At the r2SCAN level, ZnPd3Ca2Ge4 (space group P-4m2) shows an optical absorption per unit volume of a small spherical particle in water between 400 and 700 nm of 31 μm²/μm³ and an optical absorption per unit volume of a small spherical particle in water between 700 and 1350 nm of 4.8 μm²/μm³.
According to r2SCAN, Ti4ZrSe8 (space group R-3m) has a d(log moment)/d(log volume) of 5.09 and an incompressibility K of 55.5 GPa.
According to r2SCAN, RuInCu2O6 (space group P-1) has a cell volume per atom of 11.2 A^3/atom.
At the r2SCAN level, Hf4GeSb7 (space group Pm) shows a minimum Ge–Sb interatomic distance of 2.78 Å, a minimum Hf–Ge interatomic distance of 2.82 Å, a nearest-neighbour spacing d(Sb–Sb) of 2.91 Å and a minimum Hf–Sb interatomic distance of 2.93 Å.
According to r2SCAN, Dy2Ni12As7 (space group P-6) has an average volume of dysprosium atoms by Bader partitioning of 15.3 Å3, an average volume of nickel atoms by Bader partitioning of 11.5 Å3 and an average volume of arsenic atoms by Bader partitioning of 16.4 Å3.
At the r2SCAN level, AlRuU (space group P-62m) shows a ΔH_f of -0.47 eV atom⁻¹.
At the r²SCAN+U level, Mn4Li8O11 (space group P1) shows an average volume of lithium atoms by Bader partitioning of 2.9 Å3, an average volume of manganese atoms by Bader partitioning of 8.3 Å3 and an average volume of oxygen atoms by Bader partitioning of 13.2 Å3.
At the r2SCAN level, Ca2Pd5Bi3 (space group Cmc21) shows an average net Bader charge per Ca atom of 1.41 e, an average net Bader charge per Pd atom of -0.54 e and an average net Bader charge per Bi atom of -0.04 e.
At the r2SCAN level, Ru5NbHf4 (space group P4/mmm) shows a ΔH_f of -0.73 eV atom⁻¹.
According to r²SCAN+U, TiAm2O3 (space group Immm) has an Am spin moment magnitude (with SOC) of 5.77 Bohr magnetons.
According to r²SCAN+U, CoMg4O5 (space group P-1) has a net spin moment of 0.00 μB per atom.
According to r²SCAN+rVV10, Nb7Te12 (space group C2/m) has a DOS at the Fermi level of 0.53 per eV per atom.
According to r2SCAN, Zn2Cu2Ca3Si4 (space group Immm) has a perceptual lightness L* of 68, a redness (a*) of 7, a colour coordinate b* of -6 and a C* of 9.
At the r2SCAN level, NbRh5In4 (space group P4/mmm) shows a cell volume per atom of 16.3 A^3/atom.
At the HSE06 level, Li2SiTe3 (space group Cmc21) shows a theoretical electronic band gap of 2.00 eV.
According to r2SCAN, Ir3Rh2Ba2B4 (space group Fmmm) has a reflectance (λ = 450 nm) of 41 %, a reflectance (λ = 550 nm) of 46 %, a reflectance (λ = 633 nm) of 49 % and a reflectance (λ = 650 nm) of 50 %.